First-principles data

Task: estimate the r2SCAN with the coupling to phonons result for InZn2Ti (P4/mmm, No. 123).
Answer: electronic specific heat coefficient γ calculated with r2SCAN 4.89 mJ/(mol K²)

Task: estimate the r2SCAN with the coupling to phonons result for alpha2-AlTi3.
Answer: electronic specific heat coefficient γ calculated with r2SCAN 5.58 mJ/(mol K²)

Task: estimate the r2SCAN with the coupling to phonons result for Ni2BaP2 (I4/mmm, No. 139).
Answer: electronic specific heat coefficient γ calculated with r2SCAN 12.74 mJ/(mol K²)

Q: What does r2SCAN with the coupling to phonons give for SnTaTi2 (Cmcm, No. 63)?
A: The electronic specific heat coefficient γ calculated with r2SCAN is 12.44 mJ/(mol K²).

Q: What does r2SCAN with the coupling to phonons give for NbHf2Te2 (I4/mmm, No. 139)?
A: The electronic specific heat coefficient γ calculated with r2SCAN is 7.23 mJ/(mol K²).

Task: estimate the r2SCAN with the coupling to phonons result for W3V (Fm-3m, No. 225).
Answer: electronic specific heat coefficient γ calculated with r2SCAN 4.25 mJ/(mol K²)

Q: What does r2SCAN with the coupling to phonons give for V2Sc2C3 (C2/m, No. 12)?
A: The electronic specific heat coefficient γ calculated with r2SCAN is 10.79 mJ/(mol K²).

Q: What does r2SCAN with the coupling to phonons give for Ta2Te (P4/nmm, No. 129)?
A: The electronic specific heat coefficient γ calculated with r2SCAN is 15.86 mJ/(mol K²).